Computed values

We ran r2SCAN meta-GGA on La3CeCu2O8 in Amm2 (remark: doubtful) and found that its density of electronic states g(E) within roughly 0.4 eV on either side of the Fermi level is 0.370 states/eV per atom. We ran DFT (PBEsol) on neutral B on the Co site (3-fold site) in CeCo₁₂B₆ in #166 (38-atom cell) and found that its density of electronic states g(E) within roughly 0.4 eV on either side of the Fermi level is 1.045 states/eV per atom, its DOS spin polarization near EF is -23.47 %, its net magnetic moment of the simulation cell (spin only) is 8.95 μ_B and its maximum site-projected spin moment is 0.815 μ_B. When Nb₂B₃ in #63 is calculated with mBEEF, the density of electronic states g(E) within roughly 0.4 eV on either side of the Fermi level is 0.277 states/eV per atom. We ran HSE06 hybrid DFT on Ta2WGe6 in C222 and found that its density of electronic states g(E) within roughly 0.4 eV on either side of the Fermi level is 0.234 states/eV per atom. We ran TPSS on Bi substituting for Sb in Pd2InSb in P-6m2 (1 in 8) and found that its density of electronic states g(E) within roughly 0.4 eV on either side of the Fermi level is 0.484 states/eV per atom. When a neutral Te vacancy (site 1 of 2) in Sc5Te2 in Cmcm (28-atom cell) is calculated with HSE06 hybrid DFT, the density of electronic states g(E) within roughly 0.4 eV on either side of the Fermi level is 0.750 states/eV per atom. When W replacing Ta (site 2 of 3) in Ta₆NbN₇ in #6 (1 in 12) is calculated with MS-B86bl, the density of electronic states g(E) within roughly 0.4 eV on either side of the Fermi level is 0.100 states/eV per atom. We ran DFT (PBEsol) on neutral H at an interstitial site in PdCu₃ in #194 (24-atom cell) and found that its density of electronic states g(E) within roughly 0.4 eV on either side of the Fermi level is 0.311 states/eV per atom.